DFT results

NiAuSb4 in P4/mmm
functional: PBEsol
mean atomic volume: 23.5 Å³/atom

Al2NiPt in No. 119
functional: HSE06
mean atomic volume: 13.2 Å³/atom